Computed values

Q: What does DFT-PBEsol give for hexagonal ZnS (No. 186) (ε_biax = +1.5% in the (0001) plane)?
A: The reciprocal of the direction-averaged inverse hole effective mass is 0.364 m_e, the total energy per atom referenced to zero strain is 3.726 meV per atom and the mean in-plane stress σ∥ (positive = tensile) is 2.309 GPa.
When unstrained ZnS (phase not stated) is measured, the hole mass is 0.58 m_e.

Task: estimate the SCAN result for orthorhombic KScSTe (No. 25) (remark: doubtful).
Answer: reciprocal of the direction-averaged inverse hole effective mass 0.743 m_e